Simulation summary

We ran r2SCAN+rVV10 on hexafluorobutadiene adsorbed on bare bixbyite Y2O3(111) (intact molecule, surface coverage 0.52 nm^-2) (remark: at best metastable, as a reacted form is lower in r2SCAN+rVV10) and found that its shortest bond from adsorbate C to surface Y is 2.57 Å, its shortest bond from adsorbate F to surface Y is 2.40 Å, its shortest bond from adsorbate C to surface O is 1.32 Å, its largest change in C-C bond length on adsorption is 0.182 Å and its largest change in C-F bond length on adsorption is 0.181 Å.